{"formula": "B1 YAs", "xc": "GGA-PBE", "Poisson's ratio (Hill average)": 0.222, "longitudinal speed of sound in a polycrystal [km/s]": 5.160, "transverse speed of sound in a polycrystal [km/s]": 3.085, "elastic Debye temperature [K]": 348.4}
{"formula": "Sn2GeCdO4", "case": "freestanding sheet", "xc": "GGA-PBEsol", "remark": "without LO-TO splitting", "highest zone-center phonon [cm⁻¹]": 525}
{"formula": "Ta2SrBa3O9", "sg": "P-3m1", "case": "-1% equibiaxial strain in (11-20)", "xc": "AM05", "electron effective mass [electron masses]": 0.67}
{"formula": "VMoS2Te2", "sg": "P3m1", "xc": "PBE+D3(BJ)", "density of states within about 0.2 eV of the Fermi level [states/eV per atom]": 0.278, "spin polarisation near the Fermi level [%]": -57.32, "largest spin moment on one atom [μB]": 0.698}